At the GGA-PBE level, wurtzite Si0.5Ge0.5 [P6_3mc] (uniaxially strained by -4.5% along [11-20], zero transverse strain) shows an energy difference ΔE with respect to the unstrained lattice of 24.10 meV/atom and a stress along the uniaxial loading direction (positive for tension) of -8.048 GPa.
According to r²SCAN, β′-MoO3 [P21/c] (-0.5% biaxial strain in the (001) plane) has an energy difference ΔE with respect to the unstrained lattice of 0.237 meV/atom and a half-trace of the in-plane stress tensor (compression negative) of -0.563 GPa.
According to r²SCAN, Mg2ZnO3 [P-3m1] (-2.4% biaxial strain parallel to (0001)) has an energy difference ΔE with respect to the unstrained lattice of 14.77 meV/atom and a half-trace of the in-plane stress tensor (compression negative) of -10.47 GPa.
At the rigid-ion Morse (force field) level, Zr3GeO8 [I-42m] (+2.4% biaxial strain parallel to (001)) shows an energy difference ΔE with respect to the unstrained lattice of 23.36 meV/atom and a half-trace of the in-plane stress tensor (compression negative) of 13.46 GPa.
At the MACE-MPA-0 (machine-learned potential) level, Ti3MoCN3 [Amm2] (-1% biaxial strain parallel to (001)) shows an energy difference ΔE with respect to the unstrained lattice of 3.839 meV/atom and a half-trace of the in-plane stress tensor (compression negative) of -6.591 GPa.
At the GGA-PBEsol level, VMoCo2Si2 [Pmn2_1] (-1.5% biaxial strain parallel to (001)) (remark: doubtful) shows an energy difference ΔE with respect to the unstrained lattice of 7.530 meV/atom.
According to GGA-PBEsol, rh-indium(III) oxide (+2% biaxial strain in (0001), no Poisson relaxation) (remark: doubtful) has an energy difference ΔE with respect to the unstrained lattice of 12.71 meV/atom.
According to r²SCAN, Sc2InGaO6 [R3] (+0.5% biaxial strain in the (0001) plane) has an energy difference ΔE with respect to the unstrained lattice of 0.614 meV/atom and a half-trace of the in-plane stress tensor (compression negative) of 1.914 GPa.
At the r²SCAN level, TiWO5 [Pmm2] (+0.8% axial strain in the [010] direction) shows an energy difference ΔE with respect to the unstrained lattice of 0.528 meV/atom and a stress along the uniaxial loading direction (positive for tension) of 1.808 GPa.
At the PET-OMAD-S (machine-learned potential) level, Ni3Zn3Ge2 [Pmm2] ([001], [010] shear strain component = +1.12%) shows an energy difference ΔE with respect to the unstrained lattice of 0.237 meV/atom and a shear stress of 0.530 GPa.
At the GGA-PBEsol level, Si3CGe2 [P3m1] (+1.5% biaxial strain in the (0001) plane) shows an energy difference ΔE with respect to the unstrained lattice of 4.004 meV/atom and a half-trace of the in-plane stress tensor (compression negative) of 2.601 GPa.
According to PET-MAD-S 1.6 (machine-learned potential), Zr3CN [R-3] (-1.6% axial strain in the [0001] direction) has an energy difference ΔE with respect to the unstrained lattice of 3.201 meV/atom and a stress along the uniaxial loading direction (positive for tension) of -4.248 GPa.